Ta3ZnN (Cmcm), neutral N vacancy
functional: r2SCAN
change in net spin moment caused by a single vacancy: 0.00 Bohr magnetons

CeIn7(BO3)8 (No. 148), neutral O monovacancy
functional: r2SCAN
change in net spin moment caused by a single vacancy: 0.00 Bohr magnetons

KSr7Bi3Te3 (No. 146), neutral Te monovacancy
functional: r2SCAN+rVV10
change in net spin moment caused by a single vacancy: 0.00 Bohr magnetons

DyRuSi2 (No. 11), neutral Dy monovacancy
functional: r2SCAN
remark: 4f moments left out
change in net spin moment caused by a single vacancy: 0.00 Bohr magnetons